DFT results

Calculations on a shorted capacitor of polar (Pca21) Hf0.5Zr0.5O2 (001) between Ti-ended TiN(111) electrodes (8 cation planes thick, ordered alloy, rock-salt TiN strained to fit the film, abrupt single-domain model, polarization counted from cubic fluorite, with 1/2 O removed and 1/2 N added for each outermost cation at its top interface) with r2SCAN+rVV10 (remark: not checked against measurements) yield a ΔΦ$_{Bn}$ (mean of top and bottom interfaces, up minus down polarization) of 0.00 eV, an energy per unit area for upward polarization relative to downward of -0.13 J/m2 and a bias V$_{TE}$ on the top electrode for degenerate ±P states (linear approximation) of 0.14 V.

Calculations on a wurtzite-type Al$_{0.67}$Sc$_{0.33}$N(0001) capacitor with Ti-terminated TiN(111) electrodes at zero bias (8 cation planes thick, ordered alloy with zigzag chains of the rarer cation, rock-salt TiN strained to fit the film, abrupt single-domain model, with Pt in place of the metal of the electrode's first plane at its top interface) with TASK on r2SCAN+rVV10 geometries (remark: not checked against measurements; the electrode is strained by up to 5.6%; an electrode reconstructed) yield a ΔΦ$_{Bn}$ (mean of top and bottom interfaces, up minus down polarization) of -0.24 eV.